With r²SCAN+rVV10, we obtain for sodium (110) [Im-3m]/tantalum tetratelluride (100) [P4/mcc] an ideal work of separation (W_sep) of 1.17 J m-2, a minimum interfacial distance of 2.95 Å and a Φ(film) − Φ(substrate) of -2.00 eV.
With r2SCAN, we obtain for Ba₂Bi₂O₅ (No. 14) a shear elastic modulus of 25 GPa and a Young's modulus of elasticity of 64 GPa.
Calculations on a NbRu gate electrode on a-SiO₂ with r²SCAN with HSE06 band edges (remark: a learned potential made the glass; doubtful) yield a Schottky barrier to the valence band of 5.12 eV.
Calculations on magnesium titanate (01-12) [R-3]/silicon (110) [Fd-3m], coincidence cell 2 with r²SCAN+rVV10 yield an ideal work of separation (W_sep) of 1.47 J m-2, a minimum interfacial distance of 1.70 Å and an interface dipole of -1.89 eV.